| Formula | Case | Functional | net spin within the atom's Voronoi cell [electrons] |
|---|---|---|---|
| α-quartz silica | complex formed by an As atom occupying a Si lattice site and a vacancy on the Si sublattice, charge 0, spin 1/2, about C1 symmetry, nucleus: Si with 4 O at 1.60 to 1.69 Å, 2.44 Å from the atom with the most spin | r²SCAN on HSE06 geometries | 0.005 |